Computed values

crystal; space group; case; theory; remark; v_F (Fermi-surface average) [×10⁵ m/s]
hexagonal Hf6CoBi2; P-62m; structure optimized with r2SCAN; hybrid DFT (HSE06); -; 5.02
cubic ZrTi2H4; Fd-3m; structure optimized with r2SCAN; r2SCAN + SOC; its Fermi surface is small, so slight doping could change this greatly; 2.95
hexagonal Ni2P; P-62m; structure optimized with r2SCAN; DFT (r2SCAN); -; 3.59
monoclinic La3Ni4Ga2; C2/m; crystal structure from r²SCAN, cell edges b, c, a in order of increasing length; DFT-PBEsol; -; 2.94
monoclinic RbTe6; C2/c; r2SCAN-relaxed structure, b < a < c; LAK; without dispersion, so weakly bound layers or chains may lie too far apart; 13.8
AlB2-type ScB2; -; structure optimized with r2SCAN; DFT-PBEsol; -; 6.28
Y3Rh3Ga8; Immm; r2SCAN structure, axes a < b < c; hybrid DFT (HSE06); -; 4.61
LaAu2Si2; I4/mmm; r2SCAN structure; DFT-PBEsol; -; 8.04
NaPt3B; P6/mmm; r2SCAN structure; r2SCAN + SOC; -; 7.53
Ta2B; I4/mcm; r2SCAN structure; DFT-PBEsol; the lattice has imaginary phonons at 295 K in one or more functionals; 5.02
tetragonal CaAu2Si2; I4/mmm; structure optimized with r2SCAN; DFT-PBEsol; -; 9.40
L10 TiIr; -; structure optimized with r2SCAN; DFT (r2SCAN); the lattice has imaginary phonons at 295 K in one or more functionals; 5.34